Calculated properties

Task: estimate the r2SCAN+rVV10 result for monoclinic La4SbSnTe2 [P2/m, No. 10].
Answer: plasma frequency 3.03 eV, rms Fermi velocity 6.31 ×10⁵ m/s, resistivity times mean free path 33.9 ×10⁻¹⁶ Ω m², lowest plasma frequency 3.01 eV, highest plasma frequency 3.04 eV and resistivity times mean free path along best axis 33.4 ×10⁻¹⁶ Ω m²